DFT results

[r2SCAN+rVV10] Si(110), with one F on each top Si atom, etch step F2(g) → F (on a further Si) + F (on the site's neighbour Si), with the surface's Si-Si parted (the first reaction of F2 near the Si-Si chain bond of (*Si)(*SiF)2SiF), 1.25 nm² cell: F-F distance at the transition state (a bond that the reaction breaks) = 1.45 Å